DFT results

Task: estimate the HSE06 on r²SCAN geometries result for a Zn atom (bonded to 4 O at 1.89 to 2.06 Å) in amorphous InGaZnO4 cooled from the melt at 3 K/ps (quenched structure 1, no defects) (remark: such values missed their lab check; a learned potential made the glass).
Answer: C_Q(⁶⁷Zn) -24.8 MHz

Q: What does HSE06 on r²SCAN geometries give for a Zn atom (bonded to 4 O; 3.35 Å from the defect) at an O vacancy holding one H (charge +1; as H on metal; the missing O was bonded to 2 In and 1 Zn; nearest metals Zn at 1.8 Å, In at 2.1 Å, Zn at 2.7 Å, In at 2.7 Å and Zn at 2.9 Å) in amorphous In-Zn-O with In:Zn = 1:3 (remark: such values missed their lab check; a learned potential made the glass; includes a lasting rearrangement of the glass)?
A: The C_Q(⁶⁷Zn) is -22.9 MHz.